Computed values

| Compound | Space group | Functional | Result |
|---|---|---|---|
| GeTe | P3m1 | r²SCAN+rVV10 | electron occupation of the 4s subshell per germanium atom 1.9; barycentre of the filled part of the Ge 4s band referenced to the Fermi energy -7.88 eV; electron occupation of the 4p subshell per germanium atom 2.2; barycentre of the filled part of the Ge 4p band referenced to the Fermi energy -3.82 eV; electron occupation of the 5s subshell per tellurium atom 1.8; barycentre of the filled part of the Te 5s band referenced to the Fermi energy -11.88 eV |
| Cs2AuTaS4 | Fddd | r²SCAN+rVV10 | electron occupation of the 5p subshell per cesium atom 6.0; centroid of the occupied Cs 5p PDOS (E_VBM = 0) -7.93 eV; electron occupation of the 5d subshell per gold atom 9.5; centroid of the occupied Au 5d PDOS (E_VBM = 0) -3.37 eV; electron occupation of the 5d subshell per tantalum atom 3.8; electron occupation of the 3p subshell per sulfur atom 4.7 |
| ScPdGe | P-6m2 | r2SCAN | electron occupation of the 4p subshell per germanium atom 3.1; barycentre of the filled part of the Ge 4p band referenced to the Fermi energy -3.20 eV |
| CaLaGa3 | Cmcm | r2SCAN | electron occupation of the 4p subshell per gallium atom 2.5; barycentre of the filled part of the Ga 4p band referenced to the Fermi energy -1.97 eV |
| Ti2GeC MAX phase | P63/mmc | r2SCAN | electron occupation of the 2p subshell per carbon atom 3.4; barycentre of the filled part of the C 2p band referenced to the Fermi energy -3.69 eV |
| MgCoSi2O6 | Pbca | r²SCAN+U | electron occupation of the 3d subshell per cobalt atom 7.2; centroid of the occupied Co 3d PDOS (E_VBM = 0) -2.28 eV; electron occupation of the 3p subshell per silicon atom 0.9; centroid of the occupied Si 3p PDOS (E_VBM = 0) -5.11 eV; electron occupation of the 2p subshell per oxygen atom 5.2; centroid of the occupied O 2p PDOS (E_VBM = 0) -3.34 eV |
| NbNiPt5 | P4/mmm | r2SCAN | electron occupation of the 4d subshell per niobium atom 4.1; barycentre of the filled part of the Nb 4d band referenced to the Fermi energy -3.74 eV; electron occupation of the 3d subshell per nickel atom 8.6; barycentre of the filled part of the Ni 3d band referenced to the Fermi energy -2.21 eV; electron occupation of the 5d subshell per platinum atom 8.9; barycentre of the filled part of the Pt 5d band referenced to the Fermi energy -3.60 eV |
| YNi4Sn2 | I4/mcm | r2SCAN | electron occupation of the 4d subshell per yttrium atom 2.1; barycentre of the filled part of the Y 4d band referenced to the Fermi energy -2.63 eV; electron occupation of the 3d subshell per nickel atom 8.9; barycentre of the filled part of the Ni 3d band referenced to the Fermi energy -1.83 eV; electron occupation of the 5s subshell per tin atom 1.4; barycentre of the filled part of the Sn 5s band referenced to the Fermi energy -8.40 eV |
| GdWO4I | C2/m | r2SCAN | electron occupation of the 2p subshell per oxygen atom 4.8; centroid of the occupied O 2p PDOS (E_VBM = 0) -5.21 eV; electron occupation of the 5p subshell per iodine atom 5.4; centroid of the occupied I 5p PDOS (E_VBM = 0) -1.98 eV |
| Cu3Au3Ga2 | R32 | r2SCAN | electron occupation of the 4p subshell per gallium atom 2.6; barycentre of the filled part of the Ga 4p band referenced to the Fermi energy -4.05 eV |
| BaZnBe2F8 | C2/m | r2SCAN | electron occupation of the 5p subshell per barium atom 5.9; centroid of the occupied Ba 5p PDOS (E_VBM = 0) -9.34 eV; electron occupation of the 3d subshell per zinc atom 10; centroid of the occupied Zn 3d PDOS (E_VBM = 0) -2.29 eV; electron occupation of the 2p subshell per fluorine atom 5.7; centroid of the occupied F 2p PDOS (E_VBM = 0) -2.34 eV |
| La3Ni3Al2 | Pnma | r2SCAN | electron occupation of the 3p subshell per aluminum atom 2.2; barycentre of the filled part of the Al 3p band referenced to the Fermi energy -2.19 eV |
| TiTaW6 | P4/mmm | r2SCAN | electron occupation of the 3d subshell per titanium atom 2.9; barycentre of the filled part of the Ti 3d band referenced to the Fermi energy -1.57 eV; electron occupation of the 5d subshell per tantalum atom 4.1; barycentre of the filled part of the Ta 5d band referenced to the Fermi energy -2.40 eV; electron occupation of the 5d subshell per tungsten atom 5.0; barycentre of the filled part of the W 5d band referenced to the Fermi energy -2.40 eV |
| Pd3RhO6 | Cmmm | r2SCAN | electron occupation of the 4d subshell per palladium atom 8.2; barycentre of the filled part of the Pd 4d band referenced to the Fermi energy -3.62 eV; electron occupation of the 4d subshell per rhodium atom 7.3; barycentre of the filled part of the Rh 4d band referenced to the Fermi energy -2.24 eV; electron occupation of the 2p subshell per oxygen atom 4.8; barycentre of the filled part of the O 2p band referenced to the Fermi energy -4.80 eV |
| Cs2AcNpSe4 | P2/m | r²SCAN+rVV10 | electron occupation of the 5p subshell per cesium atom 6.0; centroid of the occupied Cs 5p PDOS (E_VBM = 0) -9.37 eV; electron occupation of the 6d subshell per actinium atom 1.8; electron occupation of the 5f subshell per actinium atom 0.4; centroid of the occupied Ac 5f PDOS (E_VBM = 0) -2.35 eV; electron occupation of the 6d subshell per neptunium atom 1.8 |
| Ti4Zn5Ga2 | P2/m | r2SCAN | electron occupation of the 3d subshell per titanium atom 3.1; barycentre of the filled part of the Ti 3d band referenced to the Fermi energy -1.43 eV; electron occupation of the 3d subshell per zinc atom 9.9; barycentre of the filled part of the Zn 3d band referenced to the Fermi energy -7.35 eV; electron occupation of the 4s subshell per gallium atom 1.2; barycentre of the filled part of the Ga 4s band referenced to the Fermi energy -7.11 eV |
| SrZn(CN2)2 | Cmcm | r2SCAN | electron occupation of the 3d subshell per zinc atom 9.9; centroid of the occupied Zn 3d PDOS (E_VBM = 0) -5.55 eV; electron occupation of the 2p subshell per carbon atom 1.9; centroid of the occupied C 2p PDOS (E_VBM = 0) -4.91 eV; electron occupation of the 2p subshell per nitrogen atom 4.2; centroid of the occupied N 2p PDOS (E_VBM = 0) -3.56 eV |
| HgSb2F12 | P-1 | r²SCAN+rVV10 | electron occupation of the 5d subshell per mercury atom 9.9; centroid of the occupied Hg 5d PDOS (E_VBM = 0) -2.99 eV; electron occupation of the 5s subshell per antimony atom 0.6; centroid of the occupied Sb 5s PDOS (E_VBM = 0) -7.06 eV; electron occupation of the 5p subshell per antimony atom 0.8; centroid of the occupied Sb 5p PDOS (E_VBM = 0) -3.62 eV |
| K3Ag2MnCl9 | P-3m1 | r²SCAN+U+rVV10 | electron occupation of the 3p subshell per potassium atom 6.0; barycentre of the filled part of the K 3p band referenced to the Fermi energy -12.81 eV; electron occupation of the 4d subshell per silver atom 9.6; barycentre of the filled part of the Ag 4d band referenced to the Fermi energy -3.45 eV; electron occupation of the 3d subshell per manganese atom 5.1; barycentre of the filled part of the Mn 3d band referenced to the Fermi energy -3.73 eV |
| Sr2V2O7 | P-1 | r2SCAN | electron occupation of the 3d subshell per vanadium atom 2.9; centroid of the occupied V 3d PDOS (E_VBM = 0) -2.93 eV; electron occupation of the 2p subshell per oxygen atom 4.9; centroid of the occupied O 2p PDOS (E_VBM = 0) -1.79 eV |
| K2Hg3Ta2S8 | C2 | r²SCAN+rVV10 | electron occupation of the 3p subshell per potassium atom 6.0; centroid of the occupied K 3p PDOS (E_VBM = 0) -13.14 eV; electron occupation of the 5d subshell per mercury atom 9.9; centroid of the occupied Hg 5d PDOS (E_VBM = 0) -6.26 eV; electron occupation of the 5d subshell per tantalum atom 3.6; electron occupation of the 3p subshell per sulfur atom 4.7 |
| ZrPdCuSi2 | I-4m2 | r2SCAN | electron occupation of the 4d subshell per zirconium atom 3.2; barycentre of the filled part of the Zr 4d band referenced to the Fermi energy -2.54 eV; electron occupation of the 4d subshell per palladium atom 9.3; barycentre of the filled part of the Pd 4d band referenced to the Fermi energy -4.53 eV; electron occupation of the 3d subshell per copper atom 9.7; barycentre of the filled part of the Cu 3d band referenced to the Fermi energy -3.79 eV |
| C12H10Cl2N4Zn | C2/c | r²SCAN+rVV10 | electron occupation of the 1s subshell per hydrogen atom 0.7; centroid of the occupied H 1s PDOS (E_VBM = 0) -6.39 eV; electron occupation of the 3p subshell per chlorine atom 5.7; centroid of the occupied Cl 3p PDOS (E_VBM = 0) -1.28 eV |
| Pd2MnGa | I4/mmm | r2SCAN | electron occupation of the 4p subshell per gallium atom 2.5; barycentre of the filled part of the Ga 4p band referenced to the Fermi energy -3.74 eV |